Simulation summary

| Compound | Space group | System | Method | Remark | Result |
|---|---|---|---|---|---|
| ZrSi5C5Sn | #8 | - | MACE-MPA-0 (machine-learned potential) | - | Voigt–Reuss–Hill shear modulus 69.48 GPa; Hill-averaged Young's modulus 179.6 GPa |
| AgLiO | P63/mmc | - | optB88-vdW | doubtful | N(E) within ~0.2 eV of E_F 0.134 states/eV per atom |
| Ba4AlFeNb2O12 | Amm2 | +3% uniaxial strain along [010] | PBE | - | mean transverse normal strain -0.951 % |
| TiCrN2 | #156 | - | PBEsol | - | heat of formation -1.25 eV per atom |